First-principles data

We ran r2SCAN on r2SCAN+rVV10 geometries on a surface Ti atom (bonded to 7 Si, and to F of the adsorbate; 0.1 Å above the adsorbate-free surface's top heavy atom) beside intact adsorbed MoF6 on clean C54 TiSi₂(001) surface (coverage 0.64 × 10¹⁴ cm⁻²) (remark: the thin slab distorts; the surface is metastable, as it has a lower form; partly dissociated, with a bond stretched by over 18%; at best metastable, as a reacted form is lower; a bond of the surface opens) and found that its Ti Bader charge (ground state) is 1.39 e and its Bader charge of Ti with the core hole (hole charge included) is 0.99 e.
When Bi on Ti's site in anatase TiO2 (I41/amd) (charge +1, atom: Ti with 6 O at 1.92 to 2.00 Å, 4.9 Å from the defect) is calculated with r2SCAN, the net Bader charge on Ti in the ground state is 2.33 e and the Ti Bader charge variation ΔQ with respect to the perfect lattice is 0.00 e.
We ran r2SCAN on r2SCAN+rVV10 geometries on a surface Ti atom (bonded to 5 N, and to N of the adsorbate; level with the adsorbate-free surface's top heavy atom; one of 3 alike) beside intact adsorbed HfCp(NMe2)3 on pristine TiN (100) facet (coverage 0.86 × 10¹⁴ cm⁻²) and found that its Ti Bader charge (ground state) is 1.86 e, its Bader charge of Ti with the core hole (hole charge included) is 1.48 e and its highest minus lowest initial-state Ti 2p3/2 core-level shift (CLS) among like atoms is 0.25 eV.
We ran r2SCAN on an added Ti atom (bonded to 6 O at 1.88 to 2.11 Å; 3.1 Å into the monoclinic ZrO2(010) from the electrode's outer plane) at Ti on Zr's site (3.0 Å into the monoclinic ZrO2(010) from the electrode's outer plane) in a stack of monoclinic ZrO₂(010) sandwiched between TiN(001) electrodes with an excess of 5.5 O atoms/nm² (remark: one small model of the interface) and found that its Ti Bader charge (ground state) is 2.33 e and its number of extra electrons on the core-ionised atom in bands within approximately 1 eV of the Fermi level is 1.15.